Simulation summary

NiZnSb in F4̄3m by r2SCAN => average DOS within approximately ±0.2 eV of the Fermi level 0.353 states/eV per atom, mean Fermi velocity ⟨v_F⟩ 8.964 10⁵ m/s
CoHf₂ in Fm3̄m by SCAN => average DOS within approximately ±0.2 eV of the Fermi level 0.704 states/eV per atom, mean Fermi velocity ⟨v_F⟩ 4.161 10⁵ m/s